Calculated properties

tetragonal Y2ZrGa9 (P4/mmm) by r²SCAN → Ga 4p orbital occupancy per atom 1.9, gallium 4p band centre (filled states only, Fermi level at zero) -3.53 eV
K2TlGaO4 (I-4) by r²SCAN → K 3p orbital occupancy per atom 5.9, occupied K 3p band centre relative to the VBM -11.91 eV, Tl 6s orbital occupancy per atom 0.8, occupied Tl 6s band centre relative to the VBM -5.03 eV, Tl 6p orbital occupancy per atom 0.8, occupied Tl 6p band centre relative to the VBM -2.12 eV
monoclinic LiScOS (P2_1/c) by r²SCAN → Sc 3d orbital occupancy per atom 1.4, occupied Sc 3d band centre relative to the VBM -2.77 eV, O 2p orbital occupancy per atom 5.0, occupied O 2p band centre relative to the VBM -2.87 eV, S 3p orbital occupancy per atom 5.1, occupied S 3p band centre relative to the VBM -1.55 eV
La2Cu2Zn (C2/c) by r²SCAN → La 5d orbital occupancy per atom 2.6, lanthanum 5d band centre (filled states only, Fermi level at zero) -1.91 eV, La 4f orbital occupancy per atom 0.2, lanthanum 4f band centre (filled states only, Fermi level at zero) -1.50 eV, Cu 3d orbital occupancy per atom 9.7, copper 3d band centre (filled states only, Fermi level at zero) -3.33 eV
orthorhombic Ba2MnN3 (Cmce) by r²SCAN → Ba 5p orbital occupancy per atom 5.9, occupied Ba 5p band centre relative to the VBM -13.20 eV, Mn 3d orbital occupancy per atom 5.1, occupied Mn 3d band centre relative to the VBM -4.02 eV, N 2p orbital occupancy per atom 4.3, occupied N 2p band centre relative to the VBM -3.27 eV
tetragonal Ru5Pt4 (I4/mmm) by r²SCAN → Ru 4d orbital occupancy per atom 7.2, ruthenium 4d band centre (filled states only, Fermi level at zero) -3.20 eV, Pt 5d orbital occupancy per atom 8.8, platinum 5d band centre (filled states only, Fermi level at zero) -4.12 eV
AuCu3-type UGe3 by r²SCAN → Ge 4p orbital occupancy per atom 2.3, germanium 4p band centre (filled states only, Fermi level at zero) -3.34 eV
monoclinic CsMnICl6 (C2) by r2SCAN+U+rVV10 → Cs 5p orbital occupancy per atom 6.0, occupied Cs 5p band centre relative to the VBM -6.50 eV, Mn 3d orbital occupancy per atom 5.1, occupied Mn 3d band centre relative to the VBM -3.49 eV, I 5p orbital occupancy per atom 4.3, occupied I 5p band centre relative to the VBM -2.56 eV
monoclinic Mg4Zn3Sb2O12 (C2/c) by r²SCAN → O 2p orbital occupancy per atom 5.3, occupied O 2p band centre relative to the VBM -2.49 eV
monoclinic NaInF3 (C2/m) by r²SCAN → In 5s orbital occupancy per atom 0.8, occupied In 5s band centre relative to the VBM -4.02 eV, In 5p orbital occupancy per atom 0.8, occupied In 5p band centre relative to the VBM -3.33 eV, F 2p orbital occupancy per atom 5.6, occupied F 2p band centre relative to the VBM -3.71 eV
rhombohedral YAu4Zn2Al (R-3m) by r²SCAN → Al 3p orbital occupancy per atom 2.7, aluminum 3p band centre (filled states only, Fermi level at zero) -4.61 eV
tetragonal TaCoAu2 (P4mm) by r²SCAN → Ta 5d orbital occupancy per atom 4.1, tantalum 5d band centre (filled states only, Fermi level at zero) -2.97 eV, Co 3d orbital occupancy per atom 7.7, cobalt 3d band centre (filled states only, Fermi level at zero) -2.81 eV, Au 5d orbital occupancy per atom 9.6, gold 5d band centre (filled states only, Fermi level at zero) -5.13 eV
rhombohedral Ba2Nb3WO12 (R-3m) by r2SCAN+U → Ba 5p orbital occupancy per atom 5.9, occupied Ba 5p band centre relative to the VBM -13.46 eV, Nb 4d orbital occupancy per atom 2.5, occupied Nb 4d band centre relative to the VBM -5.50 eV, W 5d orbital occupancy per atom 3.2, occupied W 5d band centre relative to the VBM -5.16 eV
C23H38N2O (C2) by r2SCAN+rVV10 → C 2p orbital occupancy per atom 2.9, occupied C 2p band centre relative to the VBM -4.84 eV, H 1s orbital occupancy per atom 0.7, occupied H 1s band centre relative to the VBM -5.17 eV, O 2p orbital occupancy per atom 4.7, occupied O 2p band centre relative to the VBM -2.96 eV
Cs2U3O8(TeO3)2 (P-1) by r²SCAN → Te 5s orbital occupancy per atom 1.3, occupied Te 5s band centre relative to the VBM -8.24 eV, Te 5p orbital occupancy per atom 1.9, occupied Te 5p band centre relative to the VBM -4.20 eV, O 2p orbital occupancy per atom 4.6, occupied O 2p band centre relative to the VBM -2.39 eV
tetragonal Ti9NbZn2 (P4/mmm) by r²SCAN → Ti 3d orbital occupancy per atom 3.0, titanium 3d band centre (filled states only, Fermi level at zero) -1.27 eV, Nb 4d orbital occupancy per atom 4.5, niobium 4d band centre (filled states only, Fermi level at zero) -1.81 eV, Zn 3d orbital occupancy per atom 9.9, zinc 3d band centre (filled states only, Fermi level at zero) -7.02 eV
CuCdPdO4 (Imma) by r2SCAN+U → O 2p orbital occupancy per atom 5.0, occupied O 2p band centre relative to the VBM -3.31 eV
triclinic C8H10F3N3O3 (P-1) by r2SCAN+rVV10 → C 2p orbital occupancy per atom 2.3, occupied C 2p band centre relative to the VBM -5.68 eV, H 1s orbital occupancy per atom 0.6, occupied H 1s band centre relative to the VBM -5.89 eV, O 2p orbital occupancy per atom 4.5, occupied O 2p band centre relative to the VBM -3.48 eV
trigonal InSnS3 (P-31m) by r2SCAN+rVV10 → S 3p orbital occupancy per atom 4.5, occupied S 3p band centre relative to the VBM -2.59 eV
Sr2UN3 (Fddd) by r²SCAN → U 6d orbital occupancy per atom 1.9, occupied U 6d band centre relative to the VBM -3.01 eV, U 5f orbital occupancy per atom 2.7, occupied U 5f band centre relative to the VBM -1.25 eV, N 2p orbital occupancy per atom 4.2, occupied N 2p band centre relative to the VBM -2.32 eV
tetragonal MoPt5Zn4 (P4/mmm) by r²SCAN → Mo 4d orbital occupancy per atom 5.2, molybdenum 4d band centre (filled states only, Fermi level at zero) -2.97 eV, Pt 5d orbital occupancy per atom 9.2, platinum 5d band centre (filled states only, Fermi level at zero) -3.64 eV, Zn 3d orbital occupancy per atom 10, zinc 3d band centre (filled states only, Fermi level at zero) -7.45 eV
Ti3O5 (P2/c) by r2SCAN+U → Ti 3d orbital occupancy per atom 2.0, occupied Ti 3d band centre relative to the VBM -4.26 eV, O 2p orbital occupancy per atom 5.0, occupied O 2p band centre relative to the VBM -5.12 eV
Au8Zn2Ge (Cm) by r²SCAN → Au 5d orbital occupancy per atom 9.7, gold 5d band centre (filled states only, Fermi level at zero) -4.67 eV, Zn 3d orbital occupancy per atom 10, zinc 3d band centre (filled states only, Fermi level at zero) -7.74 eV, Ge 4s orbital occupancy per atom 1.8, germanium 4s band centre (filled states only, Fermi level at zero) -8.45 eV
monoclinic gallium bismide (P2_1/m) by r2SCAN+rVV10 → Ga 4s orbital occupancy per atom 1.3, gallium 4s band centre (filled states only, Fermi level at zero) -5.49 eV, Ga 4p orbital occupancy per atom 1.8, Bi 6s orbital occupancy per atom 1.8, bismuth 6s band centre (filled states only, Fermi level at zero) -10.78 eV, Bi 6p orbital occupancy per atom 3.0